DFT results

Task: estimate the r2SCAN result for BaCa2V2O8 in R-3m.
Answer: hole mass (in the ab plane) 2.5 m_e and hole mass (along c) 6.2 m_e

Task: estimate the r2SCAN+U+rVV10 result for RbPbFeBr5 in C2/c.
Answer: hole mass (along b) 3.5 m_e, hole mass (at 8° from [10−1]) 4.8 m_e and hole mass (at 14° from [101]) 5.7 m_e

Task: estimate the r2SCAN+U result for triple perovskite Nb2CoBa3O9.
Answer: hole mass (in the ab plane) 4.7 m_e

Task: estimate the r2SCAN+U result for CoK2O3 in Cmcm.
Answer: hole mass (along c) 4.6 m_e and hole mass (along b) 5.7 m_e

Q: What does r2SCAN+rVV10 give for Cd3(C4O4)2(OH)2 in C2/m?
A: The hole mass (along b) is 0.93 m_e and the hole mass (along [101]) is 2.0 m_e.

Q: What does r2SCAN+rVV10 give for Ca2K2CsCl7 in I4/mmm?
A: The hole mass (in the ab plane) is 5.6 m_e and the hole mass (along c) is 6.1 m_e.

Q: What does r2SCAN+rVV10 give for GaCuBrCl3 in P1?
A: The hole mass (at 4° from [1−10]) is 6.8 m_e, the hole mass (at 4° from [110]) is 22 m_e and the hole mass (at 2° from the normal to the ab plane) is 27 m_e.

Task: estimate the r2SCAN result for RhPtCuS4 in Imma.
Answer: hole mass (along a) 1.3 m_e, hole mass (along b) 2.9 m_e and hole mass (along c) 3.2 m_e

Task: estimate the r2SCAN+rVV10 result for CdBiO2I in P21/m.
Answer: hole mass (at 12° from [10−1]) 1.3 m_e, hole mass (along b) 1.3 m_e and hole mass (at 5° from [101]) 3.2 m_e

Task: estimate the r2SCAN+U result for NiZnF5 in C2/c.
Answer: hole mass (along b) 4.6 m_e, hole mass (at 14° from the normal to the ab plane) 6.3 m_e and hole mass (at 14° from a) 15 m_e

Q: What does r2SCAN give for La3LiSiS7 in P63?
A: The hole mass (in the ab plane) is 2.7 m_e and the hole mass (along c) is 0.36 m_e.

Q: What does r2SCAN+rVV10 give for C16H36I8N4O4Pb3 in P-1?
A: The hole mass (at 4° from b) is 1.3 m_e, the hole mass (at 20° from [101]) is 4.1 m_e and the hole mass (at 21° from [11−1]) is 9.1 m_e.

Q: What does r2SCAN give for CuCaP4O12 in C2/c?
A: The hole mass (along c) is 45 m_e.

Task: estimate the r2SCAN result for AlInNa2F6 in R3.
Answer: hole mass (in the ab plane) 4.2 m_e and hole mass (along c) 24 m_e

Q: What does r2SCAN+U give for NiRb3O3 in Cmcm?
A: The hole mass (along c) is 11 m_e.

Task: estimate the r2SCAN+rVV10 result for KSbCl6 in C2/c.
Answer: hole mass (along a) 9.7 m_e, hole mass (along b) 11 m_e and hole mass (along c) 23 m_e

Q: What does r2SCAN+rVV10 give for ThNAt in P4/nmm?
A: The hole mass (in the ab plane) is 0.67 m_e and the hole mass (along c) is 1.0 m_e.

Q: What does r2SCAN+rVV10 give for CdAlSbS in R3m?
A: The hole mass (in the ab plane) is 0.31 m_e and the hole mass (along c) is 2.4 m_e.

Q: What does r2SCAN give for ReSm2O5 in P4/n?
A: The hole mass (in the ab plane) is 3.5 m_e and the hole mass (along c) is 1.8 m_e.

Q: What does r2SCAN give for ScPO4 in Cmcm?
A: The hole mass (along a) is 1.1 m_e, the hole mass (along b) is 2.0 m_e and the hole mass (along c) is 45 m_e.

Task: estimate the r2SCAN+rVV10 result for Np2O5Cl4 in P-1.
Answer: hole mass (at 4° from a) 2.8 m_e and hole mass (at 9° from b) 5.4 m_e

Task: estimate the r2SCAN result for NbSbO4 in Pnna.
Answer: hole mass (along a) 2.2 m_e, hole mass (along b) 3.2 m_e and hole mass (along c) 4.3 m_e

Q: What does r2SCAN+rVV10 give for C5H4CuNS in C2/c?
A: The hole mass (at 5° from [10−1]) is 2.7 m_e, the hole mass (along b) is 4.1 m_e and the hole mass (at 24° from the normal to the ab plane) is 4.2 m_e.

Q: What does r2SCAN+rVV10 give for GaCaSb in Pnma?
A: The hole mass (along c) is 0.15 m_e, the hole mass (along a) is 0.27 m_e and the hole mass (along b) is 0.84 m_e.